formula	system	method	remark	energy of the transition state relative to the gas-phase reactant [eV]	energy of the transition state less that on the clean surface, both relative to the gas [eV]
reaction Ru(C2H5)Cp(CO)2* → Ru(cyclo[CCHCHCHCH])(C2H5)(CO)2* + H* on Ru(0001) precovered with 7.5 NH per nm²	slab cell with a surface area of 1.59 nm²	RPBE//rev-vdW-DF2	the layer has a lower arrangement that the search missed	1.88	1.74